Simulation summary

| compound | symmetry | theory | density of states within about 0.2 eV of the Fermi level [states/eV per atom] | mean Fermi velocity [10⁵ m/s] |
|---|---|---|---|---|
| CoHfNiSc | F-43m | GGA-PBEsol | 0.848 | 4.121 |